Simulation summary

crystal & space group & system & theory & closest B-Os contact [Å] & closest B-Al contact [Å] & distance from B to the nearest ideal Al lattice site (vacant) [Å] \\
\hline
AlOs & Pm$\bar{3}$m & one B atom captured by the Al monovacancy, B with 8 Os and 6 Al neighbors & r2SCAN & 2.44 & 3.08 & 0.00 \\